{"compound": "InAl2Sb2As", "space_group": "I-4m2, no. 119", "method": "PET-OMat-S (machine-learned potential)", "bulk modulus B [GPa]": 49}
{"compound": "tetragonal PbTiO3", "space_group": "P4mm, no. 99", "system": "ε_biax = -2% in the (001) plane", "method": "PBEsol", "bulk modulus B [GPa]": 74, "lab value": "unstrained PbTiO3 (tetragonal perovskite, P4mm): bulk modulus 85.7 GPa (X-ray diffraction)"}
{"compound": "AlB3N4", "space_group": "P-43m, no. 215", "method": "PBE", "bulk modulus B [GPa]": 305}
{"compound": "InAlN2", "space_group": "P3m1, no. 156", "system": "ε_biax = +1.6% in the (0001) plane", "method": "PBEsol", "bulk modulus B [GPa]": 148}